intermetallic TiIrZn$_2$ in Pmmn
functional: DFT (r2SCAN)
Zn NQCC (absolute value): 9.14 MHz
max. NQR freq. (Zn): 2.62 MHz

gold vanadium oxide (AuV$_2$O$_6$) in P-1
functional: r²SCAN+U
effective mass of electrons: 2.90 m_0

C20H15BrO3S in P21
functional: r²SCAN+rVV10
V$_{zz}$(S): 18.1 ×10²¹ V/m²
EFG asymmetry parameter η at the S site: 0.88
S NQCC (absolute value): 30.3 MHz
max. NQR freq. (S): 17.0 MHz
V$_{zz}$(Br): 76.6 ×10²¹ V/m²
EFG asymmetry parameter η at the Br site: 0.12

zinc indium rhodium oxide (ZnInRhO$_4$) in Imma
functional: r²SCAN shifted to the HSE06 gap
computed excess of the optical onset over the energy gap: 0.77 eV
absorption threshold for vertical transitions at α = 10 μm⁻¹: 3.69 eV
direct contribution to the absorption coefficient at 589 nm: 0.00 per μm
photovoltaic efficiency limit of a 0.5 μm film from direct optical transitions: 1.5 %

silver palladium fluoride (Ag$_2$PdF$_6$) in P4$_2$/mnm
functional: DFT (r2SCAN)
m* of holes parallel to the (001) plane: 3.9 m_0
hole mass parallel to the c-axis: 9.3 m_0

UHSeBr in R3m
functional: r²SCAN+rVV10
volume per atom: 22.1 Å³ per atom

scandium tantalum iron phosphide (Sc$_4$TaFe$_{19}$P$_{12}$) in Pm
functional: DFT (r2SCAN)
minimum Fe–P interatomic distance: 2.16 Å
minimum Ta–P interatomic distance: 2.52 Å
minimum Sc–P interatomic distance: 2.72 Å

zinc manganese oxide (Zn$_3$Mn$_3$O$_8$) in C2/m
functional: r²SCAN+U
E$_{form}$: -1.87 eV atom⁻¹

CsK2ZnH5 in I4/mcm
functional: DFT (r2SCAN)
average atomic basin volume of cesium from Bader analysis: 37.0 Å^3
average atomic basin volume of potassium from Bader analysis: 22.9 Å^3
average atomic basin volume of zinc from Bader analysis: 17.5 Å^3
average atomic basin volume of hydrogen from Bader analysis: 14.5 Å^3

3R-MoTe2 in R3m
functional: r²SCAN with spin–orbit coupling
SOC-induced valence-band spin splitting: 0.00 meV
spin-splitting energy ΔE (CB): 21 meV

Ca3Pt4Ge4 in Immm
functional: DFT (r2SCAN)
real permittivity ε′ at 633 nm: 2.5
imaginary part of the dielectric function at 633 nm: 15

niobium iron silicide (Nb$_4$FeSi) in I422
functional: DFT (r2SCAN)
occupation n_4d per Nb atom: 4.3
barycentre of the filled part of the Nb 4d band referenced to the Fermi energy: -2.01 eV
occupation n_3d per Fe atom: 6.7
barycentre of the filled part of the Fe 3d band referenced to the Fermi energy: -2.40 eV
occupation n_3p per Si atom: 2.9
barycentre of the filled part of the Si 3p band referenced to the Fermi energy: -3.57 eV

nickel rhodium phosphide (NiRhP) in P-62m
functional: DFT (r2SCAN)
real permittivity ε′ at 633 nm: 1.8
imaginary part of the dielectric function at 633 nm: 24

Na$_3$GaH$_2$P$_2$O$_9$ in C2/m
functional: DFT (r2SCAN)
volume per atom: 11.3 Å³ per atom

potassium zinc iodide (K$_2$ZnI$_4$) in P2$_1$
functional: r²SCAN+rVV10
average atomic basin volume of potassium from Bader analysis: 23.0 Å^3
average atomic basin volume of zinc from Bader analysis: 15.2 Å^3
average atomic basin volume of iodine from Bader analysis: 54.3 Å^3

BaPtBiSb in Cmcm
functional: r²SCAN+rVV10
average atomic basin volume of barium from Bader analysis: 28.1 Å^3
average atomic basin volume of platinum from Bader analysis: 25.8 Å^3
average atomic basin volume of bismuth from Bader analysis: 38.5 Å^3
average atomic basin volume of antimony from Bader analysis: 24.2 Å^3

intermetallic La$_8$In$_3$ in C2/m
functional: DFT (r2SCAN)
volume per atom: 32.5 Å³ per atom

intermetallic NbVAl$_2$ in I4/mmm
functional: DFT (r2SCAN)
optical reflectivity R at 450 nm: 51 %
optical reflectivity R at 550 nm: 51 %
optical reflectivity R at 633 nm: 56 %
optical reflectivity R at 650 nm: 58 %

intermetallic YNb$_3$Fe$_8$ in P3m1
functional: DFT (r2SCAN)
average Y Bader charge: 1.47 e
average Nb Bader charge: 0.75 e
average Fe Bader charge: -0.47 e

intermetallic Mg$_{16}$WAl$_{12}$ in R3m
functional: DFT (r2SCAN)
occupation n_5d per W atom: 5.6
barycentre of the filled part of the W 5d band referenced to the Fermi energy: -1.62 eV
occupation n_3p per Al atom: 3.0
barycentre of the filled part of the Al 3p band referenced to the Fermi energy: -3.25 eV

rubidium potassium platinum sulfide (RbKPtS$_2$) in Imm2
functional: r²SCAN+rVV10
energy separation between the two highest valence bands: 0.97 eV

intermetallic HfPd$_6$In$_5$ in Cmmm
functional: DFT (r2SCAN)
Hf 5d projected DOS at the Fermi level (states/eV per Hf atom): 0.71
Pd 4d projected DOS at the Fermi level (states/eV per Pd atom): 0.17
In 5s projected DOS at the Fermi level (states/eV per In atom): 0.072
In 5p projected DOS at the Fermi level (states/eV per In atom): 0.27

intermetallic BaIn$_2$Bi in Cmcm
functional: r²SCAN+rVV10
plasma frequency: 4.56 eV
root mean square (RMS) electron velocity on the Fermi surface: 8.51 ×10⁵ m/s
ρλ: 21.1 ×10⁻¹⁶ Ω m²
smallest intraband plasma frequency: 3.49 eV
Drude plasma energy (maximum over directions): 5.78 eV
ρλ product along the best axis: 14.0 ×10⁻¹⁶ Ω m²

intermetallic TiNi$_5$Al$_2$ in I4/mmm
functional: DFT (r2SCAN)
interband part of Im ε(ω) at a photon energy of 0.5 eV: 37
interband part of Im ε(ω) at a photon energy of 0.75 eV: 51
interband part of Im ε(ω) at a photon energy of 1 eV: 31
interband part of Im ε(ω) at a photon energy of 1.25 eV: 30
interband part of Im ε(ω) at a photon energy of 1.5 eV: 49
interband part of Im ε(ω) at a photon energy of 2 eV: 32

intermetallic CaMg$_2$Au$_2$Al$_2$ in R-3m
functional: DFT (r2SCAN)
Ca 3d projected DOS at the Fermi level (states/eV per Ca atom): 0.42
Au 5d projected DOS at the Fermi level (states/eV per Au atom): 0.064
Al 3p projected DOS at the Fermi level (states/eV per Al atom): 0.57

C$_8$H$_4$N$_2$ in P2$_1$/c
functional: r²SCAN+rVV10
effective mass of electrons at an angle of 21° to the normal of the (100) plane: 1.7 m_0
m$_e$* along b: 5.5 m_0
m$_e$* at 5° from [10−1]: 5.8 m_0

C$_7$H$_{14}$Br$_2$O$_3$ in Pmn2$_1$
functional: r²SCAN+rVV10
occupation n_2p per C atom: 2.8
VBM-referenced center of mass of the occupied C 2p partial DOS: -4.46 eV
occupation n_1s per H atom: 0.7
VBM-referenced center of mass of the occupied H 1s partial DOS: -4.57 eV
occupation n_2p per O atom: 4.5
VBM-referenced center of mass of the occupied O 2p partial DOS: -3.12 eV

intermetallic Ba$_2$Pt$_4$In$_3$Sn in P-4m2
functional: DFT (r2SCAN)
DOS at E$_F$: 0.50 per eV per atom

barium strontium antimonide (Ba$_2$Sr$_3$Sb$_4$) in P2$_1$/c
functional: r²SCAN+rVV10
n-type DOS effective mass: 3.6 m_0
conduction band effective density of states N$_c$ at 300 K: 1.7e+20 per cm³
energy distance from the lowest conduction band to the next: 0.00 eV
effective mass of a hole (m*$_h$): 0.99 m_0
hole DOS effective mass: 1.5 m_0
VB effective density of states at 300 K: 4.7e+19 per cm³

intermetallic YPtCu in P-6m2
functional: DFT (r2SCAN)
E$_{form}$: -0.80 eV atom⁻¹

C$_{32}$H$_{30}$Cl$_4$N$_4$O$_4$ in P-1
functional: hybrid DFT (HSE06)
computed E$_g$^dir: 4.95 eV
computed fundamental gap including spin–orbit effects: 4.73 eV

PtP$_4$F$_{12}$ in I-43m
functional: r²SCAN+rVV10
average Pt Bader charge: -0.49 e
average P Bader charge: 2.58 e
average F Bader charge: -0.82 e